Computed values

Ag6InSn (Cmmm, no. 65), 1/1 SL by LDA → density of states within about 0.4 eV of the Fermi energy 0.272 states/eV per atom
Fe2MnPt2Ni (P4mm, no. 99) by HSE06 (remark: not the ground state; doubtful: differences from other cells or methods may come from unequal k-meshes, smearings or other settings) → density of states within about 0.4 eV of the Fermi energy 0.381 states/eV per atom, spin polarization P close to the Fermi level -43.73 %
LuScMn2Ru2Si2Ge2 (P2, no. 3), 2/2 SL by PBEsol → density of states within about 0.4 eV of the Fermi energy 0.493 states/eV per atom, spin polarization P close to the Fermi level -8.92 %, maximum spin magnetic moment on a single atom 2.587 Bohr magnetons
Ta5Nb5Mn2 (Pmmm, no. 47), 1/1 SL by LDA (VWN) → density of states within about 0.4 eV of the Fermi energy 1.051 states/eV per atom
IrCoGe (P4/nmm, no. 129) by PBEsol → density of states within about 0.4 eV of the Fermi energy 1.104 states/eV per atom, spin polarization P close to the Fermi level -28.68 %, maximum spin magnetic moment on a single atom 0.843 Bohr magnetons
MoPdPt (Cmmm, no. 65), 1/1 SL by PBEsol → density of states within about 0.4 eV of the Fermi energy 0.751 states/eV per atom, Hill-averaged shear modulus GH 118.2 GPa, VRH Young's modulus 307.7 GPa, isotropic Poisson ratio (VRH) 0.302, aggregate compressional wave velocity VP 5.289 km/s, transverse sound velocity vt of the polycrystalline aggregate 2.819 km/s
Al3BiTe2 (I4/mmm) by LDA → density of states within about 0.4 eV of the Fermi energy 0.339 states/eV per atom
MoSi2-type Ti2Zn (I4/mmm, no. 139) by HSE06 → density of states within about 0.4 eV of the Fermi energy 0.545 states/eV per atom
Zr4IrCu (P4/mmm, no. 123) by r2SCAN+SOC → density of states within about 0.4 eV of the Fermi energy 0.702 states/eV per atom
SnTe (P63/mmc) by r2SCAN+rVV10 → density of states within about 0.4 eV of the Fermi energy 0.191 states/eV per atom
Sr2FeCuO4 (Amm2), 1 + 1 superlattice by AM05+U → density of states within about 0.4 eV of the Fermi energy 0.120 states/eV per atom, spin polarization P close to the Fermi level 16.41 %, maximum spin magnetic moment on a single atom 3.637 Bohr magnetons
Pt2AgIn (P4/mmm, no. 123) by r2SCAN → density of states within about 0.4 eV of the Fermi energy 0.262 states/eV per atom
AgInSeTe (R3m) by HSE06 → density of states within about 0.4 eV of the Fermi energy 0.174 states/eV per atom
Mg2Cd2CoCu3 (P4/mmm), 2 + 2 superlattice by HSE06 → density of states within about 0.4 eV of the Fermi energy 0.261 states/eV per atom, spin polarization P close to the Fermi level -8.37 %
AlAg (P-3m1), 4 + 4 superlattice by r2SCAN → density of states within about 0.4 eV of the Fermi energy 0.284 states/eV per atom
FeNiAu2 (P4mm, no. 99) by r2SCAN (remark: doubtful: it relaxed to a cell whose proportions differ from the given one's by over 8%) → density of states within about 0.4 eV of the Fermi energy 0.543 states/eV per atom, spin polarization P close to the Fermi level -46.64 %, maximum spin magnetic moment on a single atom 3.194 Bohr magnetons